Calculated properties

With r²SCAN, we obtain for palladium incorporated on the hafnium sublattice in baddeleyite-type HfO2 (total magnetic moment 1 μB for q = +1 and 0 μB for q = 0) (remark: one charge would lose its carrier to a band; the host also self-traps holes; from an extrapolated curve; such barriers missed their lab check, and real ones can be far lower) a classical activation energy for hole capture at charge 0, from the CC diagram of 0.19 eV and a non-radiative hole-capture barrier by Marcus theory, starting from charge state 0 of 0.21 eV.